Simulation summary

| Compound | Symmetry | System | Theory | Result |
|---|---|---|---|---|
| GeSi<sub>5</sub>C<sub>6</sub> | P3m1 | ε = +3% along [11-20], all other strain components zero | PBEsol | hole conductivity effective mass (directional harmonic mean) 0.580 mₑ; E<sub>strained</sub> − E<sub>unstrained</sub> 13.20 meV atom⁻¹; uniaxial normal stress (compression negative) 13.23 GPa |
| ordered HgS<sub>0.5</sub>Se<sub>0.5</sub> | P3m1 | ε = +2% along [0001], all other strain components zero | r2SCAN | lowest optical phonon frequency at Γ (imaginary shown as negative) 21.00 cm^-1 |